crystal & symmetry & system & theory & remark & result & experiment \\
\hline
MoRuN2 & P63/mmc & neutral vacancy on the Mo sublattice (V(Mo)), simulation box of 32 atoms & DFT (PBEsol) & - & density of states within about 0.4 eV of the Fermi energy 0.700 states/eV per atom & - \\
SnSi11 & P3m1 & P on the Si site (P(Si)) (site 7 of 11), 1/44 substitution & B3LYP & - & calculated E_LUMO − E_HOMO 0.000 eV & - \\
Mg2GeSiN4 & Pc & S on the N site (S(N)) (site 1 of 4), doped with 6.25% sulfur & DFT (r2SCAN) & - & a-axis length 5.152 Å; lattice constant b 6.610 Å; c 5.540 Å; average distance from the impurity site to the 2 nearest atoms 2.206 Å; relative change in volume per atom 5.819 % & - \\
CrSBr & - & two-dimensional crystal & HSE03 & - & largest local magnetic moment (spin contribution) 3.118 Bohr magnetons & - \\
ordered Ge1.5Si1.5N4 & P-6 & neutral vacancy on the Ge sublattice (V(Ge)), pure-element reservoirs, 42-atom supercell & DFT (r2SCAN) & doubtful: it includes the strain energy of another functional's geometry & energy of formation 9.11 eV & - \\
SnO2 & P3221 & (0001)-oriented surface, d_slab = 8.3 Å & hybrid DFT (HSE06) & - & calculated Eg^dir 3.471 eV & bulk SnO2 (P42/mnm): band gap = 3.5 eV (approximate) \\
ordered Mg0.8Zn0.2O & C2/m & (100)-oriented surface, d_slab = 8.6 Å & r2SCAN+rVV10 & - & calculated bandgap energy 0.44 eV & - \\
ordered Ge0.125Si0.875 & R3m & Ga on the Si site (Ga(Si)) (site 7 of 7), 1/28 substitution & DFT (PBEsol) & - & calculated widest DOS gap near the Fermi level EF 0.269 eV; calculated E_LUMO − E_HOMO 0.000 eV & - \\